Q: What does PBE+D3(BJ) give for a 2D form of 1T-HfS2 (1-layer slab)?
A: The average nearest-neighbor distance is 2.547 angstrom, the thickness d from the bottommost to the topmost atom is 2.917 angstrom and the lattice parameter a is 3.616 angstrom.

Task: estimate the r²SCAN result for a (1 1 0)-oriented chalcopyrite CuInSe2 surface (t_film = 6.1 Å).
Answer: average nearest-neighbor distance 2.413 angstrom, film thickness t from the outermost nuclear positions 4.541 angstrom and shortest interatomic distance 2.335 angstrom

Task: estimate the PBEsol result for a (0 0 1)-oriented Sc2SnO5 surface (Cmcm, no. 63) (t_film = 10.4 Å).
Answer: average nearest-neighbor distance 1.988 angstrom, film thickness t from the outermost nuclear positions 8.460 angstrom and shortest interatomic distance 1.848 angstrom

Task: estimate the PBEsol result for a 2D form of SnGeTeSe.
Answer: average nearest-neighbor distance 2.672 angstrom, thickness d from the bottommost to the topmost atom 3.124 angstrom, lattice parameter a 6.053 angstrom, unit cell dimension b 6.070 angstrom, average nearest-neighbor distance around Se (CN = 3) 2.695 angstrom and average nearest-neighbor distance around Te (CN = 3) 2.934 angstrom

Q: What does PBE give for a (1 0 0)-oriented ZrTiO4 surface (C2/m, no. 12) (t_film = 15.4 Å)?
A: The average nearest-neighbor distance is 1.979 angstrom, the film thickness t from the outermost nuclear positions is 14.21 angstrom and the shortest interatomic distance is 1.914 angstrom.

Task: estimate the PBE result for a 2D form of Mo4TeSeS6.
Answer: average nearest-neighbor distance 2.448 angstrom, thickness d from the bottommost to the topmost atom 3.678 angstrom, lattice parameter a 6.467 angstrom, unit cell dimension b 11.21 angstrom, average nearest-neighbor distance around Se (CN = 3) 2.546 angstrom and average nearest-neighbor distance around Te (CN = 3) 2.718 angstrom

Task: estimate the r²SCAN result for a (1 1 0)-oriented zinc-blende InN surface (t_film = 14.1 Å).
Answer: average nearest-neighbor distance 2.136 angstrom, film thickness t from the outermost nuclear positions 12.47 angstrom and shortest interatomic distance 2.064 angstrom

Task: estimate the PBE result for a (10-10) surface slab of NbN (thickness ≈ 8 Å, Ta substituted for the outermost Nb).
Answer: average nearest-neighbor distance 2.148 angstrom, thickness d from the bottommost to the topmost atom 6.443 angstrom and nearest-neighbor distance between a substituted site and the rest of the film 2.113 angstrom

Q: What does PBE give for the (010) surface of Co3NiCu (Imm2) (5.3 Å film)?
A: The average nearest-neighbor distance is 2.432 angstrom, the film thickness t from the outermost nuclear positions is 3.550 angstrom and the shortest interatomic distance is 2.379 angstrom.

Task: estimate the PBE result for a (0 1 0)-oriented IrPtSi2 surface (P21/m, no. 11) (t_film = 3.6 Å).
Answer: average nearest-neighbor distance 2.367 angstrom, film thickness t from the outermost nuclear positions 2.434 angstrom and shortest interatomic distance 2.356 angstrom

Task: estimate the PBE result for a (1 1 0)-oriented NiIn4 surface (Ccce, no. 68) (t_film = 11.1 Å).
Answer: average nearest-neighbor distance 2.592 angstrom, film thickness t from the outermost nuclear positions 9.168 angstrom and shortest interatomic distance 2.565 angstrom

Task: estimate the PBE result for a (0 1 0)-oriented PdAuSn8 surface (C222, no. 21) (t_film = 11.7 Å).
Answer: average nearest-neighbor distance 2.818 angstrom, film thickness t from the outermost nuclear positions 8.664 angstrom and shortest interatomic distance 2.781 angstrom